DFT results

- α-cristobalite SiO₂(101) with an F coverage of 4.9 nm⁻², etch step (*O)SiF3 + *Si-F → *O-*Si + SiF4(g) (SiF4 leaving, with a neighbour's F; once the site has reacted with 2 HF), 1.63 nm² supercell: ωB97M-V//r2SCAN+rVV10 (remark: r2SCAN+rVV10 missed its lab check on barriers; a lower path may exist) forward activation energy 3.01 eV, reverse activation energy from the adsorbed products 0.39 eV
- amorphous Si3N4 with 4.3 NH2 and 4.3 NH per nm², reaction Ru(tmm)(CO)3 → RuC7H6O3(NH2)* (in which the surface's Si-N bond parts, with what it took from the surface in brackets; Ru(tmm)(CO)3 = tricarbonyl(trimethylenemethane)ruthenium), 1.16 nm² cell: r2SCAN+rVV10 (remark: this method missed its lab check on barriers; its edge-sharing tetrahedra may be unusually reactive; one patch of a glass that a learned potential made; the slab has a lower form) activation barrier relative to the adsorbed state 1.64 eV, E_TS − E(separated reactants) 0.96 eV
- Si(100)-(2×1) slab fully Cl-capped at the dimers, one Cl per dimer atom, etch step Cl2(g) → Cl (held as an anion, near the surface but with no covalent bond to it) + Cl (on the site's own Si and its neighbour Si), with the surface's Si-Si (the named bond) parted (the first reaction of Cl2 near the Si-Si dimer bond of (*Ge)2(*SiCl)SiCl; Ge in place of two of the site's Si neighbours), 1.18 nm² supercell: HSE06-D3(BJ)//r2SCAN+rVV10 with a ωB97M-V cluster correction (remark: r2SCAN+rVV10 missed its lab check on barriers; another bond may react more easily) E_a from the adsorbed state 0.99 eV, transition-state energy vs. reactants at infinite separation 0.82 eV, reverse activation barrier, E_a,rev 0.71 eV, max_(i<j) (E_j − E_i) along the reaction path 0.99 eV
- rebonded SB step model of otherwise clean Si(001)-(2 × 1), reaction Cl* + H* → HCl(g) (recombinative desorption) at two neighbouring rebonded atoms at a step's foot (Si-Cl and Ge-H), 4.73 nm² supercell: RPBE//r2SCAN+rVV10 (remark: r2SCAN+rVV10 missed its lab check on barriers; a structure isn't fully relaxed; no saddle was found; the steps were kept buckled, though a level form with spins is lower in some methods) activation energy barrier (E_a) 1.94 eV